Calculated properties

crystal; case; method; remark; defect-induced shift of the same atom's O K-edge onset [eV]; defect-induced shift of the same atom's O K-edge absorption centroid [eV]
amorphous oxide of In and Zn in the atomic ratio 1:1; "O atom (of a hydroxyl; neighbours In at 2.13 Å (which has 6 O), In at 2.24 Å (6 O); H at 0.975 Å; 0.98 Å from the defect) at interstitial H (charge +1; as a hydroxyl; nearest metals In at 2.6 Å, In at 2.6 Å, In at 2.8 Å, Zn at 2.9 Å and Zn at 3.1 Å)"; r2SCAN with a full core hole; "such values missed their lab check; a learned potential made the glass"; 1.83; 0.74